Simulation summary

Task: estimate the GFN1-xTB (tight binding) result for NbS₇SeW₃ (#156).
Answer: c33 86.37 GPa, c44 7.57 GPa and Poisson's ratio (Voigt–Reuss–Hill average) 0.289

Task: estimate the vdW-DF-cx result for S (#152).
Answer: c33 121.2 GPa, c44 14.03 GPa, Poisson's ratio (Voigt–Reuss–Hill average) 0.257, polycrystalline longitudinal elastic wave velocity vl 3.555 km s⁻¹, transverse wave speed cT in a polycrystalline solid 2.033 km s⁻¹ and θD from elastic constants 235.2 K
Experimentally, S (amorphous, glassy) has a Poisson's ratio of 0.379 (273 K). Experimentally, S (α, orthorhombic, Fddd) has a Debye temperature of 250 K (40 K).